First-principles data

According to r2SCAN+rVV10, the ordered Sr0.5Ca0.5HfO3 (110) surface (No. 105) (remark: perhaps lowered by a distortion) has a specific surface energy of 2.53 J/m².
At the r²SCAN level, Dy4Be3Al3As9 (P-3m1) shows a bulk modulus of 66 GPa.
According to r2SCAN+rVV10, the (211) surface of Mg2GeTe4 (Fd-3m) (remark: perhaps lowered by a distortion) has a specific surface energy of 0.30 J/m².
According to r²SCAN, a neutral O vacancy in AgIn5Hf2(BO3)8 (R-3) has a change in total supercell magnetisation on introducing a vacancy of 0.00 μB.
According to r2SCAN+rVV10, the Ca4As2O (100) surface (No. 122) has an E_vac − E_VBM of 3.35 eV.
According to r²SCAN, Co3TlS5 (No. 12) has a mass per unit volume of 5.96 g cm⁻³, an energy relative to competing phases of 31 meV atom⁻¹ and an atomisation energy per atom of 3.92 eV per atom.
At the r2SCAN+rVV10 level, Nb2SiTe4 (No. 14) shows a mass per unit volume of 6.58 g cm⁻³, an energy relative to competing phases of -25 meV atom⁻¹ and an atomisation energy per atom of 4.62 eV per atom.
At the HSE level, Zn5I2O12 (R3) shows a theoretical band gap of 2.59 eV.
At the r²SCAN level, δ-strontium metasilicate shows a formation energy from the elements of -3.25 eV per atom. Experiment gives SrSiO3 (C2/c) a formation enthalpy of -390.4 kcal/mol (298 K).
At the r2SCAN+rVV10 level, the (010) surface of Sr2MgSe3 (Cmc21) shows an E_vac − E_VBM of 4.75 eV.
At the r²SCAN level, barium pyroborate (No. 2) shows a G of 18 GPa and a Young's modulus of 48 GPa.
At the r²SCAN level, ThSrB4C2 (No. 166) shows a magnetic moment of 0.00 μ_B/atom.